Computed values

DFT (r2SCAN) run on Li3Ag2Cu (Amm2, orthorhombic), -3% biaxial strain in the (001) plane (remark: doubtful) finished: elastic strain energy = 7.094 meV atom⁻¹
PET-OMAD-S (machine-learned potential) run on In2Al5P6As (R3m, rhombohedral), +0.75% biaxial strain in the (11-20) plane finished: elastic strain energy = 1.097 meV atom⁻¹, direction-averaged in-plane stress σip (positive for tension) = 1.072 GPa
DFT (r2SCAN) run on Ba2MgF6 (I4/mmm), +1.5% shear strain between [001] and [100] finished: elastic strain energy = 0.425 meV atom⁻¹, shearing stress (τ) = 0.624 GPa
DFT (PBEsol) run on Hg4ZnSeTe4 (I-4m2, tetragonal), +1% biaxial strain in the (001) plane finished: elastic strain energy = 0.833 meV atom⁻¹, direction-averaged in-plane stress σip (positive for tension) = 0.424 GPa
rev-vdW-DF2 run on HfSSe (P63mc), +1.5% uniaxial strain along [1-100], other dimensions held finished: elastic strain energy = 1.965 meV atom⁻¹, axial stress under uniaxial loading (tensile positive) = 1.869 GPa
SevenNet-l3i5 (machine-learned potential) run on CsKMoOF5 (Imm2), +2% biaxial strain in the (010) plane, other dimensions held finished: elastic strain energy = 0.633 meV atom⁻¹, direction-averaged in-plane stress σip (positive for tension) = 0.225 GPa
DFT (PBEsol) run on MnFe5CoNi (Immm, orthorhombic), +1.5% biaxial strain in the (001) plane (remark: doubtful) finished: elastic strain energy = 3.408 meV atom⁻¹
PET-OMAD-S (machine-learned potential) run on Pd5AuBi4 (Immm, orthorhombic), +0.75% shear strain between [010] and [001] finished: elastic strain energy = 0.040 meV atom⁻¹, shearing stress (τ) = 0.090 GPa
PET-MAD-S 1.6+D3(BJ) (machine-learned potential) run on Li2HPS4 (P1, triclinic), -2% uniaxial strain along [100] finished: elastic strain energy = 0.513 meV atom⁻¹, axial stress under uniaxial loading (tensile positive) = -0.428 GPa
DFT (PBEsol) run on Pd4Ag5 (Immm, orthorhombic), -1.5% biaxial strain in the (100) plane (remark: doubtful) finished: elastic strain energy = 5.193 meV atom⁻¹
SevenNet-0+D3(BJ) (machine-learned potential) run on SnS2 (tin(IV) sulfide) (R-3m, rhombohedral), +2.4% uniaxial strain along [1-100] finished: elastic strain energy = 3.507 meV atom⁻¹, axial stress under uniaxial loading (tensile positive) = 2.059 GPa
vdW-DF3-opt1 run on Bi2SbTe3 (P-3m1, trigonal), -3% uniaxial strain along [0001] finished: elastic strain energy = 3.685 meV atom⁻¹, axial stress under uniaxial loading (tensile positive) = -1.115 GPa
r2SCAN+D3(BJ) run on BiSnPS6 (R3, rhombohedral), +1.5% biaxial strain in the (0001) plane finished: elastic strain energy = 3.715 meV atom⁻¹, direction-averaged in-plane stress σip (positive for tension) = 1.837 GPa
PET-MAD-S 1.6 (machine-learned potential) run on Tl2GeSe3 (P-1, triclinic), +0.75% biaxial strain in the (001) plane finished: elastic strain energy = 0.351 meV atom⁻¹, direction-averaged in-plane stress σip (positive for tension) = 0.230 GPa
PET-OMat-S (machine-learned potential) run on U3ReO12 (Im-3m), +2.25% biaxial strain in the (110) plane, other dimensions held finished: elastic strain energy = 16.42 meV atom⁻¹, direction-averaged in-plane stress σip (positive for tension) = 6.366 GPa
CHGNet 0.3.0+D3(BJ) (machine-learned potential) run on Pt3SSe5 (P31m, trigonal), +0.5% uniaxial strain along [11-20] (remark: doubtful: it relaxed to a cell whose proportions differ from the given one's by over 8%) finished: elastic strain energy = 0.067 meV atom⁻¹, axial stress under uniaxial loading (tensile positive) = 0.174 GPa
PET-OMat-S (machine-learned potential) run on AcRuCoO6 (P312), -1% biaxial strain in the (10-10) plane finished: elastic strain energy = 1.556 meV atom⁻¹, direction-averaged in-plane stress σip (positive for tension) = -1.826 GPa
rev-vdW-DF2 run on GeI3 (R-3, rhombohedral), +3% biaxial strain in the (10-10) plane finished: elastic strain energy = 3.477 meV atom⁻¹, direction-averaged in-plane stress σip (positive for tension) = 0.406 GPa
PET-MAD-S 1.6 (machine-learned potential) run on Ag3AsO4 (silver orthoarsenate) (P-43n, cubic), -2% biaxial strain in the (001) plane finished: elastic strain energy = 2.931 meV atom⁻¹, direction-averaged in-plane stress σip (positive for tension) = -1.677 GPa
SevenNet-0 (machine-learned potential) run on FeCo3Zn4 (P4/mmm), -3% biaxial strain in the (001) plane finished: elastic strain energy = 15.75 meV atom⁻¹, direction-averaged in-plane stress σip (positive for tension) = -7.708 GPa
DFT (r2SCAN) run on AlBiS (Cmc21, orthorhombic), -1% biaxial strain in the (001) plane (remark: doubtful) finished: elastic strain energy = 1.526 meV atom⁻¹
DFT (PBEsol) run on MgZnTe2 (Pmn21, orthorhombic), +3% uniaxial strain along [100] finished: elastic strain energy = 3.635 meV atom⁻¹, axial stress under uniaxial loading (tensile positive) = 1.341 GPa
r2SCAN+D3(BJ) run on Bi3SbSe2Te4 (Pm), -2% biaxial strain in the (010) plane finished: elastic strain energy = 5.630 meV atom⁻¹, direction-averaged in-plane stress σip (positive for tension) = -1.443 GPa
DFT (r2SCAN) run on tetragonal strontium titanium oxide (I4/mcm, tetragonal), +1.5% biaxial strain in the (110) plane, other dimensions held finished: elastic strain energy = 6.752 meV atom⁻¹, direction-averaged in-plane stress σip (positive for tension) = 6.255 GPa